At the rev-vdW-DF2 level, H2O2(ad) → OOH(ad) + H(ad) on EtCp/Rh(111) (EtCp precoverage 1.9 × 10¹⁴ cm⁻²) (periodic surface cell of 1.57 square nanometres) (remark: this method missed its lab check on clean surfaces' barriers; any barrier to entering the layer is left out; a reactant or product has no intact minimum) shows an ETS − E(gas-phase reactant) of -0.16 eV. At the optB88-vdW//rev-vdW-DF2 level, the surface reaction SiH4* → SiH3* + H* over CoSi(100) (Co/Si termination) at a Me-amd coverage of 3.2 per nm² (1.56 nm² cell, Me-amd: N,N'-dimethylacetamidinate) (remark: the same calculation in rev-vdW-DF2 missed its lab check on clean surfaces' barriers; the layer has a lower arrangement that the search missed) shows an ETS − E(gas-phase reactant) of -0.47 eV. At the rev-vdW-DF2 level, the reaction Ni(EtCp)2* → Ni(EtCp)* + (EtCp)* on Ni/Si-terminated NiSi(111) precovered with 3.9 I per nm² (periodic surface cell of 1.54 square nanometres) (remark: this method missed its lab check on clean surfaces' barriers; the barrier may be too high, as the path starts above the reactants' lowest state; any barrier to entering the layer is left out) shows an ETS − E(gas-phase reactant) of -0.34 eV. At the optB88-vdW//rev-vdW-DF2 level, CH3CH2OH* → CH3CH2O* + H* on Mo(110) precovered with 1.8 CH2CHCHCH2/nm² (periodic surface cell of 1.12 square nanometres) (remark: the same calculation in rev-vdW-DF2 missed its lab check on clean surfaces' barriers; the layer has a lower arrangement that the search missed; any barrier to entering the layer is left out) shows an ETS − E(gas-phase reactant) of -0.60 eV. At the optB88-vdW//rev-vdW-DF2 level, the reaction CH3OH* → CH3O* + H* on Ru(0001) precovered with 2.0 CH2CHCHCH2 per nm² (1.02 nm² cell) (remark: the same calculation in rev-vdW-DF2 missed its lab check on clean surfaces' barriers; any barrier to entering the layer is left out) shows an ETS − E(gas-phase reactant) of -0.04 eV. At the r²SCAN+rVV10//rev-vdW-DF2 level, the reaction SiH2I2* → SiH2I* + I* on Si-terminated NbSi2(10-12) precovered with 16.3 F per nm² (1.53 nm² cell) (remark: the same calculation in rev-vdW-DF2 missed its lab check on clean surfaces' barriers; the layer has a lower arrangement that the search missed; the surface itself rearranges; the layer rearranges into a higher form than its reference, and a lower one may exist; may include a further rebuilding of the surface; only an estimate, as no saddle converged) shows an ETS − E(gas-phase reactant) of 1.99 eV. At the RPBE//rev-vdW-DF2 level, the reaction Ni(CH2CHCH2)(Cp)* → Ni(CH2CCH2)(Cp)* + H* on Ni-terminated δ-Ni2Si(100) (axes b < a < c) precovered with 5.7 CH3 per nm² (periodic surface cell of 1.05 square nanometres) (remark: the layer rearranges into a higher form than its reference, and a lower one may exist; any barrier to entering the layer is left out) shows an ETS − E(gas-phase reactant) of 1.53 eV. According to rev-vdW-DF2, the reaction Ir(C2H4)2(Cp)* → Ir(C2H4)2* + (Cp)* on Ir(211) precovered with 1.6 (Cp) per nm² (periodic surface cell of 1.82 square nanometres) (remark: this method missed its lab check on clean surfaces' barriers; the barrier may be too high, as the path starts above the reactants' lowest state; the saddle has no imaginary mode on a rigid slab) has an ETS − E(gas-phase reactant) of -2.67 eV and a ΔEa,app (covered − clean), with gas-phase reference states of 2.23 eV.